{"compound": "WReS4", "system": "2D slab", "method": "GGA-PBE", "formation energy from the elements [eV/atom]": -0.53}
{"compound": "Pt10In2CS", "space_group": "Pmmm", "system": "at 1.5 GPa", "method": "GGA-PBEsol", "computed E_gap [eV]": 0.00}